Computed values

Crystal & Case & Functional & Remark & Ground-state IAO charge of Al [e] \\
\hline
Al2O3 on 4H-SiC(0001) & Al atom (bonded to 1 H at 1.76 Å and 4 O at 1.78 to 1.96 Å; bonded to the added H; 1.6 Å into the amorphous Al2O3 from the interface at the Si face (0001) of 4H-SiC) at interstitial H (charge -1; 2.8 Å into the amorphous Al2O3 from the interface at the Si face (0001) of 4H-SiC) in a stack & hybrid DFT (HSE06) & one small model of the interface; includes a wider rearrangement of the stack; atoms move off their sites & 1.23 \\
bilayer of a-Al2O3 on top of a-SiO2 & Al atom (bonded to 3 O at 1.74 to 1.89 Å and 1 Al at 2.67 Å; 1.4 Å from the defect's centre; at the interface) at an O vacancy (charge 0; 0.5 Å into the amorphous Al2O3 from the interface) in a stack & hybrid DFT (HSE06) & one small model of the interface & 0.90 \\
Al2O3 on Al0.25Ga0.75N(0001) & Al atom (bonded to 5 O at 1.77 to 2.25 Å; 3.3 Å from the defect's centre; 1.9 Å into the amorphous Al2O3 from the interface at the Ga face (0001) of Al0.25Ga0.75N) at interstitial H (charge +1; 0.7 Å into the amorphous Al2O3 from the interface at the Ga face (0001) of Al0.25Ga0.75N) in a stack & hybrid DFT (HSE06) & one small model of the interface; the glass has partly ordered; a bond of the stack has broken & 1.33 \\